First-principles data

orthorhombic zirconium disulfide [Pca2₁, no. 29] by PBEsol → atomic volume 19 Å3/atom